{"compound": "amorphous SiO₂ with a methylated surface, used as a model of SiOCH, having 2.8 Si-CH₃ and 1.4 OH per square nanometer", "system": "WF6 adsorbed, 1.45 nm² surface unit cell, gas-phase pressure of 10 Pa", "method": "transition-state theory on ωB97M-V//r2SCAN+rVV10", "remark": "not checked against measurements; one patch of a glass that a learned potential made; the slab may have a lower form", "log10 of the equilibrium site occupancy (fraction of sites) by the intact molecule at 250 °C, neglecting reactions": -7.8}
{"compound": "*SiH₂Br → *SiHBr + *H over W(110)", "method": "r2SCAN+rVV10//rev-vdW-DF2", "remark": "the same calculation in rev-vdW-DF2 missed its lab check", "activation barrier relative to the adsorbed reactant [eV]": 0.03}
{"compound": "amorphous form of Ga₂O₃", "system": "Ga atom (neighbours O at 1.84, 1.91, 1.97 and 2.01 Å; H at 1.71 Å; nearest metal Ga at 2.85 Å; 1.71 Å from the defect) at an O vacancy holding two H (charge +2; as one H on metal and a hydroxyl; the missing O was bonded to 3 Ga; nearest metals Ga at 1.8 Å, Ga at 1.9 Å, Ga at 2.4 Å, Ga at 3.1 Å and Ga at 3.5 Å)", "method": "LAK ΔSCF on r2SCAN geometries", "remark": "not checked against measurements; a learned potential made the glass; without the cell's charged background, about 0.2 eV higher per unit of positive charge", "Ga 2p BE shift vs. mean Ga BE of the defect-free film [eV]": 0.51}
{"compound": "CCCC_ads on rhodium (111)", "method": "r2SCAN+rVV10//rev-vdW-DF2", "remark": "the same calculation in rev-vdW-DF2 missed its lab check; the slab's lower magnetic state isn't used", "ΔEf [CH₄(g)/H₂(g) reference] [eV]": 7.35}
{"compound": "the reaction Ta(CH3)2Cl* → Ta(CH3)Cl* + CH3* on Si-terminated TaSi2(10-12)", "method": "harmonic transition-state theory on rev-vdW-DF2", "remark": "this method missed its lab check on barriers; the surface itself rearranges", "log10 of the forward rate constant in s⁻¹ at 200 °C": 7.2, "log10 of the forward rate constant in s⁻¹ at 300 °C": 8.2, "log10 of the forward rate constant in s⁻¹ at 400 °C": 8.9}
{"compound": "the gas-phase protolysis Si(CH3)3(N(CH3)2) + CH3OH → Si(CH3)2(N(CH3)2)(OCH3) + CH4", "method": "transition-state theory with Eckart tunneling on PBE0-D3(BJ)//ωB97X-D3(BJ)", "remark": "the same calculation in ωB97M-V missed its lab check on rates", "log10 k at 100 °C (high-pressure limit, k in cm³ molecule⁻¹ s⁻¹)": -39.3, "log10 k at 200 °C (high-pressure limit, k in cm³ molecule⁻¹ s⁻¹)": -34.3, "log10 k at 300 °C (high-pressure limit, k in cm³ molecule⁻¹ s⁻¹)": -30.9, "log10 k at 400 °C (high-pressure limit, k in cm³ molecule⁻¹ s⁻¹)": -28.5}
{"compound": "0.25 ML O(hcp)/Ru(0001)-(2×2)", "system": "surface O atom (bonded to 3 Ru, and to Si of the adsorbate; 0.2 Å above the adsorbate-free surface's top heavy atom) beside intact adsorbed Si2Cl6, coverage 0.99 × 10¹⁴ cm⁻²", "method": "RPBE ΔSCF on r2SCAN+rVV10 geometries", "remark": "its lab check passed, but had no case like this; at best metastable, as a reacted form is lower", "O 1s core-level binding energy relative to EF (calibrated against one experimental peak) [eV]": 530.76}
{"compound": "amorphous form of InGaZnO₄", "system": "O atom (neighbours Ga at 1.91 Å (which has 4 O), Zn at 1.93 Å (4 O), Zn at 2.13 Å (4 O), In at 2.18 Å (3 O); 2.52 Å from the defect) at an O vacancy (charge 0; the missing O was bonded to 3 In and 1 Zn; nearest metals In at 1.3 Å, In at 2.1 Å, Zn at 2.2 Å, In at 2.9 Å and Ga at 3.0 Å)", "method": "r2SCAN", "remark": "not checked against measurements; a learned potential made the glass; with the core hole its sign may differ", "ΔEB(O 1s, initial state) with respect to the pristine-film O average [eV]": 0.36, "initial-state chemical shift of the O 1s XPS binding energy from the same atom's defect-free value [eV]": 0.57}
{"compound": "yttrium- and scandium-doped Pca2_1 Hf₀.₅Zr₀.₅O₂ with the two dopants on 6.25% and 6.25% of the cation sites respectively and 3.12% of the O sites vacant for charge compensation", "system": "unstressed, one Hf₁₄Zr₁₄Y₂Sc₂O₆₂ special quasi-random structure, single-domain, long axis labelled 1, positive 3 along the polarization relative to the fluorite parent phase", "method": "r2SCAN", "remark": "not checked against measurements; the polar phase is strongly distorted", "elastic constant C11 [GPa]": 229, "elastic constant C22 [GPa]": 407, "elastic constant C33 [GPa]": 387, "elastic constant C23 [GPa]": 134, "elastic constant C13 [GPa]": 55, "elastic constant C12 [GPa]": 125}
{"compound": "amorphous In-Ga-Zn oxide (In:Ga:Zn = 4:1:1)", "system": "In atom (bonded to 5 O; to 6 O without the defect; 2.49 Å from the defect) at an O vacancy holding two H (charge 0; as two H on metals; the missing O was bonded to 2 In, 1 Ga and 1 Zn; nearest metals Ga at 2.0 Å, In at 2.4 Å, Zn at 2.4 Å, In at 2.5 Å and In at 3.2 Å)", "method": "LAK on r2SCAN geometries", "remark": "such values missed their lab check, which had only other elements; a learned potential made the glass", "quadrupole coupling constant C_Q of ¹¹⁵In [MHz]": 255}
{"compound": "dissociation of adsorbed BN into adsorbed B and N on Si-terminated NbSi₂(10-12)", "method": "r2SCAN+rVV10//rev-vdW-DF2", "remark": "not checked against measurements; the surface itself rearranges", "energy change of the surface reaction, each species adsorbed on its own [eV]": -0.04}
{"compound": "gaseous PtO3", "system": "name: platinum trioxide", "method": "r2SCAN-D4//ωB97X-D3(BJ)", "remark": "not checked against measurements", "VEA [eV]": 2.62, "adiabatic electron affinity Eea [eV]": 2.90, "vertical photodetachment energy of the anion [eV]": 2.98}
{"compound": "Si(001)-2×1 with all other surface sites capped by H", "system": "band of the bend of SiH bonded to Cl and two Si (the higher in wavenumber of 2 such; one mode per cell) at the reacting site before the step Cl* + H* → HCl(g) (with both atoms from the first of two neighbouring top atoms that aren't dimerised (SiH-Cl and GeH-H); each site atom also has an outer H), cell area 2.4 nm²", "method": "PBEsol", "remark": "not checked against measurements; rough, from few k-points", "sum of the two in-plane components of the infrared intensity per cell [km/mol]": 2.7}
{"compound": "added Ir atom in a-Ta₄N₅", "system": "optimized from starting points in the largest free-volume pockets, avg. over sites", "method": "RPBE on r2SCAN geometries", "remark": "not checked against measurements; a learned potential made the glass; the glass settled further at some sites", "solution energy with respect to elemental bulk Ir [eV]": 1.02}
{"compound": "TaN", "space_group": "P-6m2", "system": "free-standing 2.16 nm thick (0001) film, 15 atomic layers, both faces Ta-terminated, 300 K, current along [11-20]", "method": "r2SCAN", "remark": "not checked against measurements; magnetic here, unlike the bulk, perhaps spuriously; functionals differ widely on its moments; another spin state competes", "ballistic Landauer conductance per width [G₀/nm]": 6.89, "Sharvin conductance per unit cross section GSh/A [×10¹⁵ S/m²]": 0.247, "ballistic conductance per area normalized to the bulk value": 6.90, "conductivity normalised by its bulk value at the same constant τ": 6.84, "majority-spin fraction of the ballistic conductance [%]": 19}
{"compound": "ZnO (zinc oxide)", "system": "Al at the Zn position adjacent to a Zn monovacancy, lowest-energy structure taken separately for each charge", "method": "DD-r2SCAN", "remark": "not checked against measurements", "lowest diagonal component of the elastic dipole tensor in its principal axes, for charge state -1 and a Fermi level at the valence band edge (positive if it swells the crystal) [eV]": -4.0, "second-largest principal value of the elastic dipole tensor Pij at q = -1 with the Fermi level at the valence band edge (positive sign for expansion) [eV]": -3.3, "largest eigenvalue of the defect force-dipole tensor at charge -1, with the Fermi level at the valence band edge (positive when the defect expands the lattice) [eV]": -1.9}
{"compound": "fluorinated m-HfO₂(001) with 7.6 bridging F/nm²", "system": "Cl atom (bonded to Hf, and to Hf of the surface; one of 2 alike) of intact adsorbed HfCl4, coverage 0.95 × 10¹⁴ cm⁻²", "method": "r2SCAN+rVV10", "remark": "one of several forms of this termination; the surface is metastable, as it has a lower form", "internuclear distance of the chlorine-hafnium bond [angstrom]": 2.51, "Cl–Hf(surf) bond length [angstrom]": 2.62, "height h above the top non-H atom of the adsorbate-free slab [angstrom]": 1.4}
{"compound": "aqueous [Fe(NH3)3(H2O)3]²⁺", "system": "octahedral, quintet", "method": "B3LYP-D4/C-PCM with no outer waters", "shortest bond length from Fe to ammonia [Å]": 2.177, "longest bond length from Fe to ammonia [Å]": 2.194, "distance from Fe to the nearest coordinated water oxygen [angstrom]": 2.223, "maximum Fe–O distance to coordinated water [angstrom]": 2.235}
{"compound": "bare Co(0001)", "system": "reaction Ti(NMe2)4 → Ti(NMe2)3* + NMe2* (Ti(NMe2)4 = tetrakis(dimethylamido)titanium), 0.84 nm² cell, gas at 10 Pa", "method": "transition-state theory on rev-vdW-DF2//r2SCAN+rVV10", "remark": "this method missed its lab check on sticking probabilities; crowded by its periodic images; the saddle may be that of another motion", "log10 of the forward rate constant from the adsorbed state (s⁻¹) at 250 °C": 8.0}
{"compound": "amorphous 1:1:2 indium-gallium-zinc oxide", "system": "O atom (bonded to 2 In and 1 Ga; 2.84 Å from the defect) at an O vacancy holding one H (charge +1; as H on metal; the missing O was bonded to 3 In and 1 Zn; nearest metals Zn at 1.9 Å, In at 2.2 Å, In at 2.3 Å, In at 2.7 Å and Zn at 3.6 Å)", "method": "HSE06 on r2SCAN geometries", "remark": "such values missed their lab check; a learned potential made the glass; includes a lasting rearrangement of the glass", "¹⁷O NMR quadrupolar coupling parameter C_Q [MHz]": 5.58}
{"compound": "a Ge vacancy near the interface of SiO2 on Si0.75Ge0.25(001) strained to Si", "system": "2.1 Å into the Si0.75Ge0.25 from interface 1, at a site bonded to 1 Ge + 3 Si", "method": "TASK", "remark": "one site in one model; a metastable level in HSE06; a lower state of another sort isn't counted; the same calculation in HSE06 missed its lab check", "Et − Ev (-1/-2), Si₀.₇₅Ge₀.₂₅ [eV]": 0.62}
{"compound": "aqueous half-reaction [Pt(OH)4(H2O)2] + 2 H⁺ + 2 e⁻ ⇌ [Pt(OH)2(H2O)2] + 2 H2O", "method": "LC-ωPBE-D3(BJ)/SMD//B3LYP-D4 with no outer waters", "remark": "the same calculation in ωB97M-V/SMD missed its lab check; the method's mean absolute error on like measurements is 0.44 V", "standard potential E° vs. SHE [V]": 1.03}
{"compound": "gas-phase dissociative ionization e⁻ + GaH2(OEt) → GaH2⁺ + OEt + 2 e⁻", "method": "ωB97M-V//ωB97X-D3(BJ)", "remark": "not checked against measurements; a structure keeps a stray imaginary mode", "minimum energy thermochemically required for the reaction at 0 K [eV]": 10.89}
{"compound": "pristine (101) face of TiO₂ in the anatase structure", "system": "ordered monolayer of the carboxylic acid C11H5F17O2 (R-COOH → RCOO* + H*, R = 1H,1H,2H,2H-perfluorodecyl, H* on a surface anion), areal density 3.45 nm⁻², 2-molecule supercell", "method": "rev-vdW-DF2", "remark": "this kind of calculation missed its lab check; such changes were mostly too negative", "ΔΦ (vacuum level shift, no band bending) [eV]": 0.53}